DFT results

We ran r2SCAN on the vacancy–F complex (V_Ge–F_i) in Ge (germanium) (using measured cell parameters, net charge +1) and found that its Bader charge of Ge (mean over 2 atoms 4.2 Å from the defect's centre) is 0.01 e and its Bader charge of Ge (mean over 2 atoms 4.3 Å from the defect's centre) is -0.01 e.